Ba2PbF6 [Immm] by r2SCAN meta-GGA → volume 18.9 Å³ per atom
Ni2AlSi2Ge [P21] by WC → density of states within about 0.4 eV of the Fermi level 0.226 states/eV per atom